At the PBEsol level, MnFeCo3Ni3 (space group R-3m) (+1.6% biaxial strain in the (0001) plane) shows a cell length a of 5.000 Å, a lattice parameter c of 12.04 Å, a density of 8.856 g cm⁻³, a mean nearest-neighbour distance of 2.473 Å, a shortest Fe–X distance (X in the first shell) of 2.473 Å and a d_max from Fe to its first coordination shell of 2.500 Å.
At the PBE level, Ti3W4 (space group Fmmm) (+0.8% uniaxial strain along [001]) shows a cell length a of 3.158 Å, a b of 4.544 Å, a lattice parameter c of 32.06 Å, a density of 12.69 g cm⁻³, a mean nearest-neighbour distance of 2.743 Å and a shortest Ti–X distance (X in the first shell) of 2.750 Å.
According to PBEsol, Cs₃LuBr₆ (space group Fm3̄m, cubic) (under an applied pressure of 1.5 GPa) has a cell length a of 11.74 Å, a density of 4.327 g cm⁻³, a mean nearest-neighbour distance of 3.022 Å and an average of the 6 shortest interatomic distances from the Lu site of 2.673 Å.
At the PBEsol level, WVSe₄ (space group P2₁/c, monoclinic) (without spin polarization) shows a cell length a of 6.526 Å, a b of 5.500 Å, a lattice parameter c of 7.043 Å, a density of 8.164 g cm⁻³ and a mean nearest-neighbour distance of 2.461 Å.